{"formula": "Fe6Rh2Pt", "sg": "P-3m1, #164", "xc": "DFT (r2SCAN)", "remark": "with spin-orbit coupling", "energy above competing phases [meV/atom]": 31}
{"formula": "WMo2N3", "sg": "C2/m, #12", "xc": "DFT (r2SCAN)", "volume [Å³/atom]": 10.9}
{"formula": "V2MoO8", "sg": "P21/m, #11", "xc": "r²SCAN+rVV10", "net moment [μB/atom]": 0.00}
{"formula": "Ni2CrS4 (011) surface", "sg": "Imma, #74", "xc": "DFT (r2SCAN)", "surface energy [J/m2]": 1.02}